DFT results

bare Cu(111), ethanol adsorbed, 0.88 nm² cell; RPBE//r2SCAN+rVV10 (remark: not checked against measurements); ΔE_ads for the molecularly adsorbed state (negative = stable) 0.21 eV
bare (111) slab of bixbyite-phase In2O3, surface In atom (bonded to 5 O, and to Cl of the adsorbate; 1.0 Å below the adsorbate-free surface's top heavy atom; one of 2 alike) beside reacted SiMe3Cl (split into C3H9Si (on O) and Cl (on In)), surface coverage 0.56 nm⁻²; PBEsol ΔSCF on r2SCAN+rVV10 geometries (remark: its lab check passed, but had no case like this; other products may be lower); indium 3d5/2 core-electron binding energy shift (ΔCEBE) from the same level in the substrate 0.19 eV
an adatom of Cu on free-standing monolayer 2H-MoTe2; r2SCAN+rVV10 (remark: the same atoms are lower as another defect; not checked against measurements); zero-charge defect formation energy, bulk fcc copper reservoir 2.36 eV
gas-phase reaction Bi(iPr)Cl2 → BiCl2 + iPr; ωB97M(2)//PBE0-D3(BJ) (remark: not checked against measurements); BDE_298 200.5 kJ mol⁻¹
NH2⁺ + Sb + 2e⁻ fragmentation channel of gas-phase Sb(NH2) under electron ionization; B2GP-PLYP-D3(BJ)//ωB97X-D3(BJ) (remark: not checked against measurements; a ground state's spin is unsure); thermodynamic threshold (T = 0 K) 13.41 eV
amorphous Al2O3 with 7.2 F per nm², reaction F* + HfCl4 → Cl* + HfFCl3, 1.11 nm² cell; rev-vdW-DF2//r2SCAN+rVV10 (remark: r2SCAN+rVV10 missed its lab check on barriers; a higher saddle may lie on the way; a lower path may exist; includes a rearrangement of the surface; one patch of a glass that a learned potential made; other bonds change too; the saddle may be that of another motion; the slab has a lower form); activation energy from the adsorbed state 0.62 eV
isolated In⁰–Cs⁰ atom pair, lowest electronic state found, relative to the separated-atom limit; scalar-relativistic ωB97M-V (remark: not checked against measurements); pair potential V(r) at r = 0.8 Å 762.8 eV; pair potential V(r) at r = 0.9 Å 485.4 eV; pair potential V(r) at r = 1 Å 309.8 eV; pair potential V(r) at r = 1.1 Å 201.4 eV; pair potential V(r) at r = 1.2 Å 134.4 eV; pair potential V(r) at r = 1.3 Å 91.93 eV
hydrolytic Si–O bond scission by H3O⁺ in aqueous acid for silicon oxynitride modeled as the Si(NH2)(OH)2-OSiH3 cluster, associative attack at 1 molar etchant, with 3 more water molecules included explicitly; r2SCAN-D4/SMD//B3LYP-D4 (remark: this method missed its lab check; the change with temperature is unreliable; probably overstates the barrier, as another protonated group would leave first); log10 k (Eyring, per bond, k in s⁻¹, 80 °C, 1 M etchant) 8.0; log10 k (Eyring, per bond, k in s⁻¹, 160 °C, 1 M etchant) 7.0
low-density a-InGaZnO4 model with ρ = 4.75 g·cm⁻³, Ga atom (bonded to 5 O; 3.51 Å from the defect) at an O vacancy (charge 0; the missing O was bonded to 1 In, 1 Ga and 2 Zn; nearest metals Zn at 2.1 Å, Ga at 2.2 Å, In at 2.3 Å, Zn at 2.4 Å and Zn at 3.0 Å); DFT (r2SCAN) (remark: not checked against measurements; a learned potential made the glass; with the core hole its sign may differ); initial-state contribution to the Ga 1s binding energy shift from the average over Ga atoms in the defect-free film -0.10 eV; Ga 1s binding energy shift in the initial-state approximation, relative to the same atom without the defect 0.01 eV
hydrogen interstitial defect in a-In-Zn-O, In/Zn = 5/1, 174-atom supercell, sample 7; DFT (r2SCAN) (remark: a learned potential made the glass; not checked against measurements; the RPA puts such levels lower in energy); E_c − E(+1/-1) between the ground-state sites of the two charge states (q = -1: hydride only) -1.37 eV
P at the Mo(110)/Si-terminated 3C-SiC(111) coincidence interface, interfacial solute density of one atom per 0.84 nm², 6:5 surface cells in coincidence at 19.5°, SiC side strained by 2.3% and 0.2%; DFT (r2SCAN) (remark: not checked against measurements; an idealized interface, with no sites tried inside the SiC); free-surface segregation energy of a solute from a substitutional site in bulk Mo to the Mo fracture surface (negative if bound) -2.61 eV
MgO (space group Fm-3m), Fe on Mg's site; DFT (r2SCAN); Fe local moment for q = 0 (PAW sphere) 3.60 μB; Fe local moment for q = -1 (PAW sphere) 2.83 μB
amorphous 2:1:2 indium-gallium-zinc oxide, In atom (bonded to 6 O; 3.41 Å from the defect) at interstitial H (charge +1; as a hydroxyl; nearest metals Ga at 2.3 Å, Zn at 2.5 Å, In at 2.5 Å, Ga at 2.6 Å and Zn at 2.9 Å); DFT (r2SCAN) (remark: not checked against measurements; a learned potential made the glass; without the cell's charged background, about 0.2 eV higher per unit of positive charge; with the core hole its sign may differ); initial-state contribution to the In 1s binding energy shift from the average over In atoms in the defect-free film 0.10 eV; In 1s binding energy shift in the initial-state approximation, relative to the same atom without the defect 0.06 eV
ferroelectric Pca2_1 Hf0.5Zr0.5O2(111) film sandwiched between Ru(0001) electrodes under short-circuit conditions, 6 cation planes thick, ordered alloy, hcp Ru strained to fit the film, abrupt single-domain model, polarization counted from cubic fluorite, with 1/2 O added for each outermost cation at its top interface; r2SCAN+rVV10 (remark: not checked against measurements); difference in electron barrier height averaged over both contacts (upward minus downward polarisation) -0.03 eV; energy difference between the two polarisation directions (upward minus downward) -0.53 J/m²; top-electrode bias that makes the up and down polarization states degenerate, to first order 0.78 V
amorphous 1:2:1 indium-gallium-zinc oxide, O atom (of a hydroxyl; neighbours Ga at 1.85 Å (which has 4 O), Zn at 1.95 Å (4 O); H at 1.008 Å; 1.01 Å from the defect) at interstitial H (charge -1; as a hydroxyl; nearest metals Zn at 2.4 Å, Ga at 2.5 Å, Zn at 2.6 Å, Ga at 2.7 Å and Zn at 2.7 Å); LAK on r2SCAN geometries (remark: such values missed their lab check; a learned potential made the glass; it may ionize in a larger cell; metals trap two of the electrons, and in HSE06 such forms are almost never as stable as charge +1); C_Q(¹⁷O) 5.22 MHz; quadrupolar asymmetry 0.67
clean Mo(110), C atom (in C8H13Pt; bonded to H, 2 C and Pt, and to Mo of the surface) of the adsorbed product of the step Pt(MeCp)Me3 → Pt(MeCp)Me2* + Me*, surface coverage 0.89 nm⁻²; r2SCAN ΔSCF on r2SCAN+rVV10 geometries (remark: not checked against measurements; the product may have lower forms); core-level C 1s binding-energy shift (relative to C bonded to H, 2 C and Pt in gaseous Pt(MeCp)Me3, 1.43, 1.43 and 2.33 Å from its heavy neighbours, after adding the adsorbate-free surface's work function) -1.02 eV; initial-state part of the C 1s shift (relative to C bonded to H, 2 C and Pt in gaseous Pt(MeCp)Me3, 1.43, 1.43 and 2.33 Å from its heavy neighbours, after adding the adsorbate-free surface's work function) 1.40 eV; final-state (screening) part of the C 1s shift (relative to C bonded to H, 2 C and Pt in gaseous Pt(MeCp)Me3, 1.43, 1.43 and 2.33 Å from its heavy neighbours, after adding the adsorbate-free surface's work function) -2.42 eV
α-cristobalite SiO2(101) surface with 4.9 single silanol groups per nm², band of the umbrella of CH3 bonded to N (3 modes per cell) at the reacting site after the step O-H* + Hf(NEtMe)4 → O-Hf(NEtMe)3* + HNEtMe, simulation cell of 1.6 nm²; r2SCAN+rVV10 (remark: such values missed their lab check in r2SCAN+rVV10; the product may have lower forms); min. harmonic freq. in the band 1428 cm⁻¹; highest harmonic normal-mode frequency within the band 1442 cm⁻¹
gas-phase ion-pair formation e⁻ + ZnHPh → ZnPh⁺ + H⁻ + e⁻; B2GP-PLYP-D3(BJ)//ωB97X-D3(BJ) (remark: not checked against measurements); thermodynamic threshold (T = 0 K) 9.82 eV
splitting of CH3CH* into CH3* and CH* on the silicon-terminated (021) face of ZrSi2 (c the shortest axis, b the longest); r2SCAN+rVV10//rev-vdW-DF2 (remark: the same calculation in rev-vdW-DF2 missed its lab check); energy barrier for the surface reaction from the adsorbed initial state 2.10 eV
gaseous Si(vinyl)4; PBE0-D3(BJ); molecular dipole moment 0.25 D; orbital energy of the HOMO -7.65 eV; calculated HOMO-LUMO energy gap 6.91 eV; zero-point energy (ZPE) 449.7 kJ mol⁻¹; standard absolute molar entropy, 298 K 450 J/(mol K); harmonic frequency of the strongest IR band 745 cm⁻¹
ZrO2 in the polar orthorhombic Pca2_1 structure with Gd replacing 6.25% and Ge replacing 3.12% of the cations, charge-balanced by vacancies on 1.56% of the O sites, no applied stress, Zr29Gd2GeO63 quasirandom supercell (one configuration), homogeneous reversal via polar-spacer layer interchange; DFT (LDA) (remark: the same calculation in r2SCAN+rVV10 missed its lab check; real films switch at far lower fields); intrinsic E_c from the steepest slope of the path (forward) 12.3 MV/cm; backward-switching intrinsic E_c, from the steepest gradient of the energy–polarization path 9.0 MV/cm
gaseous SnMe2(dmae), name: (2-dimethylaminoethoxo)dimethyltin; ωB97M-V//ωB97X-D3(BJ) (remark: not checked against measurements); AEA (anion rearranges) 1.77 eV
dissociative ionization of gaseous In(OH) by electron impact yielding In⁺ + OH + 2 e⁻; ωB97M-V//ωB97X-D3(BJ) (remark: not checked against measurements); thermodynamic threshold (T = 0 K) 9.76 eV
dissociation of adsorbed Si2H6 into adsorbed SiH3SiH2 and H on Mo-covered, Si-terminated tetragonal MoSi2(112) (19.4 Mo nm⁻²), A = 1.24 nm²; r2SCAN+rVV10//rev-vdW-DF2 (remark: the same calculation in rev-vdW-DF2 missed its lab check on clean surfaces' barriers; the surface itself rearranges; the layer rearranges into a lower form than its reference; only an estimate, as no saddle converged); apparent activation barrier, referenced to the gas-phase reactant -3.48 eV